amorphous InGaZnO4 of low density (5.24 g/cm³), O atom (bonded to 2 In, 1 Ga and 1 Zn; to 2 In and 1 Zn without the defect; 3.58 Å from the defect) at interstitial H (charge +1; as a hydroxyl; nearest metals Zn at 2.4 Å, Zn at 2.4 Å, In at 2.7 Å, In at 2.7 Å and In at 2.7 Å)
functional: LAK on r2SCAN geometries
remark: such values missed their lab check; a learned potential made the glass; the sign means little, as η is near 1
NQCC C_Q for ¹⁷O: 2.81 MHz

amorphous multicomponent oxide with In, Ga and Zn cations in a mole ratio of 1:2:1, O atom (bonded to 3 In and 1 Zn; 2.86 Å from the defect) at interstitial H (charge -1; as H on metal; nearest metals Zn at 1.6 Å, In at 1.9 Å, Ga at 2.8 Å, In at 2.9 Å and In at 2.9 Å)
functional: r2SCAN
remark: such values missed their lab check; a learned potential made the glass; usually not the lowest form at this charge
NQCC C_Q for ¹⁷O: -2.94 MHz
asymmetry ηQ of the quadrupole coupling tensor: 0.54

amorphous In-Ga-Zn oxide (In:Ga:Zn = 3:2:1), O atom (bonded to 2 In and 1 Zn; 2.72 Å from the defect) at an O vacancy (charge +2; the missing O was bonded to 3 In and 1 Ga; nearest metals Ga at 2.1 Å, In at 2.3 Å, In at 2.4 Å, In at 2.8 Å and Zn at 2.9 Å)
functional: HSE06 on r2SCAN geometries
remark: such values missed their lab check; a learned potential made the glass; includes a lasting rearrangement of the glass
NQCC C_Q for ¹⁷O: 5.84 MHz

amorphous multicomponent oxide with In, Ga and Zn cations in a mole ratio of 2:1:3, O atom (bonded to 1 In, 1 Ga and 2 Zn; 3.76 Å from the defect) at an O vacancy holding two H (charge +2; as one H on metal and a hydroxyl; the missing O was bonded to 1 In and 3 Zn; nearest metals Zn at 1.7 Å, Zn at 2.2 Å, Zn at 2.2 Å, In at 2.5 Å and Zn at 3.0 Å)
functional: LAK on r2SCAN geometries
remark: such values missed their lab check; a learned potential made the glass
NQCC C_Q for ¹⁷O: 1.76 MHz